DFT results

At the harmonic transition-state theory on rev-vdW-DF2 level, the conversion of cyclo[CH(CH2CH3)CH2CH2CH2CH2]* to cyclo[C(CH2CH3)CH2CH2CH2CH2]* + H* over IrSi(011) (Si-terminated, axes chosen so that b < a < c) (remark: this method missed its lab check on barriers) shows a 200 °C forward rate constant, log10(k/s⁻¹) of 0.9, a 300 °C forward rate constant, log10(k/s⁻¹) of 2.9, a 400 °C forward rate constant, log10(k/s⁻¹) of 4.3, a log10 of the reverse rate constant in s⁻¹ at 300 °C, per site at unit coverages of -0.2 and a log10 of the reaction probability per gas-surface collision at 300 °C of -8.3. At the harmonic transition-state theory on rev-vdW-DF2 level, the reaction MoBr4* + AlH2* → AlH2Br* + MoBr3* on Mo(110) (remark: this method missed its lab check on barriers; the barrier may be far too high, as the path may not begin at the reactant's lowest pose; only an estimate, as no saddle converged; a reactant or product has no intact minimum) shows a log10 of the site-normalized forward rate constant in s⁻¹ at unit coverages, 200 °C of 8.7, a log10 of the site-normalized forward rate constant in s⁻¹ at unit coverages, 300 °C of 9.3 and a log10 of the site-normalized forward rate constant in s⁻¹ at unit coverages, 400 °C of 9.8.